DFT results

Task: estimate the HSE06 result for a (110)-oriented B1 rubidium fluoride surface (terminated by a half layer of RbF, with RbF beneath, from the bulk band edges).
Answer: ionization energy 7.27 eV